Calculated properties

| compound | symmetry | system | functional | remark | result |
|---|---|---|---|---|---|
| orthorhombic barium zinc oxide BaZnO2 | Cmcm | CB electrons | r2SCAN + SOC | - | (PF/τ)_max (600 K, abs(S) ≥ 100 μV/K) 6.8 ×10¹⁰ W/(m K² s); (PF/τ)_max (900 K, abs(S) ≥ 100 μV/K) 13 ×10¹⁰ W/(m K² s) |
| monoclinic bismuth ruthenium oxide Bi2RuO6 | C2/m | - | r2SCAN | without LO-TO splitting | highest-frequency Γ mode without LO–TO splitting 795 cm⁻¹ |
| orthorhombic strontium magnesium bismuth phosphide Sr2MgBiP | Cmc2_1 | CB electrons | HSE06 + SOC | - | (PF/τ)_max (300 K, abs(S) ≥ 100 μV/K) 3.5 ×10¹⁰ W/(m K² s); (PF/τ)_max (600 K, abs(S) ≥ 100 μV/K) 9.7 ×10¹⁰ W/(m K² s); (PF/τ)_max (900 K, abs(S) ≥ 100 μV/K) 23 ×10¹⁰ W/(m K² s) |
| NaLiS | P4/nmm | at 300 K | r2SCAN | - | phonon frequency at 50% of cumulative κ_lat (grain size 100 nm) 118 cm⁻¹; phonon frequency at 90% of cumulative κ_lat (grain size 100 nm) 318 cm⁻¹ |
| orthorhombic Sm4O4Se3 | Amm2 | - | r2SCAN | - | total (electronic + ionic) dielectric constant 21.7 |
| hexagonal Tb3WO6(BO3) | P6_3 | - | r2SCAN | - | mean atomic volume 11.9 Å³/atom |
| rhombohedral BiSc3(BO3)4 | R32 | - | r2SCAN | - | formation energy -2.95 eV/atom |
| tetragonal Na2ZnGe2Se6 | I4/mcm | T = 300 K | r2SCAN+rVV10 | - | median group velocity vg of the heat carriers in the direction of maximum thermal conductivity 2.1 km/s; median phonon lifetime (heat-carrying modes, κ_max direction) 5.0 ps |